Simulation summary

Task: estimate the r2SCAN result for InPtNiZr (F-43m).
Answer: R(450 nm) 40 %, R(550 nm) 45 %, R(633 nm) 46 % and R(650 nm) 46 %

Task: estimate the r2SCAN result for Sc5CuZn4 (P4/mmm).
Answer: R(450 nm) 45 %, R(550 nm) 46 %, R(633 nm) 47 % and R(650 nm) 48 %

Q: What does r2SCAN give for ZnNi8La3 (R3m)?
A: The R(450 nm) is 53 %, the R(550 nm) is 56 %, the R(633 nm) is 55 % and the R(650 nm) is 55 %.

Q: What does r2SCAN give for Pt2RhSc3 (Cmmm)?
A: The R(450 nm) is 24 %, the R(550 nm) is 49 %, the R(633 nm) is 63 % and the R(650 nm) is 63 %.

Q: What does r2SCAN give for In8PdMg2 (P4/mmm)?
A: The R(450 nm) is 86 %, the R(550 nm) is 86 %, the R(633 nm) is 86 % and the R(650 nm) is 86 %.

Q: What does r2SCAN give for Mn2GaAl (Pmmm)?
A: The R(450 nm) is 45 %, the R(550 nm) is 47 %, the R(633 nm) is 50 % and the R(650 nm) is 51 %.

Task: estimate the r2SCAN result for AlInY (P-6m2).
Answer: R(450 nm) 56 %, R(550 nm) 55 %, R(633 nm) 53 % and R(650 nm) 54 %

Q: What does r2SCAN give for Zn15Pd2Mg2 (R-3m)?
A: The R(450 nm) is 73 %, the R(550 nm) is 74 %, the R(633 nm) is 76 % and the R(650 nm) is 76 %.

Task: estimate the r2SCAN result for SnGa6Zn2 (P4/mmm).
Answer: R(450 nm) 90 %, R(550 nm) 90 %, R(633 nm) 89 % and R(650 nm) 89 %

Q: What does r2SCAN give for Ga3Pd2La (P6/mmm)?
A: The R(450 nm) is 46 %, the R(550 nm) is 52 %, the R(633 nm) is 63 % and the R(650 nm) is 64 %.

Q: What does r2SCAN give for Al2Ga2Nd (I4/mmm)?
A: The R(450 nm) is 59 %, the R(550 nm) is 59 %, the R(633 nm) is 61 % and the R(650 nm) is 62 %.

Task: estimate the r2SCAN result for Sc3Ir2Cu (P4/mmm).
Answer: R(450 nm) 36 %, R(550 nm) 49 %, R(633 nm) 59 % and R(650 nm) 61 %

Q: What does r2SCAN give for Sn4Pt3ScLa2 (P-4m2)?
A: The R(450 nm) is 47 %, the R(550 nm) is 46 %, the R(633 nm) is 47 % and the R(650 nm) is 48 %.

Q: What does r2SCAN give for Ag5RhSc6 (Cmmm)?
A: The R(450 nm) is 34 %, the R(550 nm) is 33 %, the R(633 nm) is 49 % and the R(650 nm) is 51 %.

Task: estimate the r2SCAN result for Pd2Sr2Ge3 (Cmcm).
Answer: R(450 nm) 44 %, R(550 nm) 40 %, R(633 nm) 39 % and R(650 nm) 40 %

Q: What does r2SCAN give for Al2Ag5Y (Immm)?
A: The R(450 nm) is 45 %, the R(550 nm) is 58 %, the R(633 nm) is 68 % and the R(650 nm) is 70 %.